Calculated properties

1. hexagonal Sc3ZnAl3Si2 (P-62m, hexagonal): DFT (r2SCAN) avg. Bader charge (Sc) 1.46 e, avg. Bader charge (Zn) -2.10 e, avg. Bader charge (Al) 0.93 e, avg. Bader charge (Si) -2.54 e
2. monoclinic BaNiAu11 (C2/m, monoclinic): DFT (r2SCAN) avg. Bader charge (Ba) 1.40 e, avg. Bader charge (Ni) 0.35 e, avg. Bader charge (Au) -0.16 e
3. monoclinic MgRh3O6 (P2/m, monoclinic): DFT (r2SCAN) avg. Bader charge (Mg) 1.77 e, avg. Bader charge (Rh) 1.45 e, avg. Bader charge (O) -1.02 e
4. Cd2Nb2O7 (Ima2): DFT (r2SCAN) avg. Bader charge (Cd) 1.36 e, avg. Bader charge (Nb) 2.91 e, avg. Bader charge (O) -1.22 e
5. orthorhombic BaIn2Se4 (Cccm, orthorhombic): r2SCAN+rVV10 avg. Bader charge (Ba) 1.50 e, avg. Bader charge (In) 1.13 e, avg. Bader charge (Se) -0.94 e
6. hexagonal YIr3B4 (P6_3/m, hexagonal): DFT (r2SCAN) avg. Bader charge (Y) 1.76 e, avg. Bader charge (Ir) -0.59 e, avg. Bader charge (B) 0.00 e
7. monoclinic C2H5O3Re (P2_1/c, monoclinic): r2SCAN+rVV10 avg. Bader charge (Re) 2.65 e, avg. Bader charge (H) 0.06 e, avg. Bader charge (C) -0.20 e, avg. Bader charge (O) -0.85 e
8. MgPd2Ga8 (C2/m): DFT (r2SCAN) avg. Bader charge (Mg) 1.56 e, avg. Bader charge (Pd) -0.95 e, avg. Bader charge (Ga) 0.04 e
9. rhombohedral Na6TiCl8 (R-3m, rhombohedral): r2SCAN+U avg. Bader charge (Na) 0.88 e, avg. Bader charge (Ti) 1.53 e, avg. Bader charge (Cl) -0.85 e
10. Y2W4Ni3C3 (C2/c): DFT (r2SCAN) avg. Bader charge (Y) 1.69 e, avg. Bader charge (W) 0.95 e, avg. Bader charge (Ni) -0.71 e, avg. Bader charge (C) -1.69 e
11. K7ZrP4 (Pmn21): r2SCAN+rVV10 avg. Bader charge (K) 0.74 e, avg. Bader charge (Zr) 1.72 e, avg. Bader charge (P) -1.73 e
12. monoclinic CaY3Zr2N6 (C2/m, monoclinic): DFT (r2SCAN) avg. Bader charge (Ca) 1.40 e, avg. Bader charge (Y) 1.90 e, avg. Bader charge (Zr) 2.22 e, avg. Bader charge (N) -1.92 e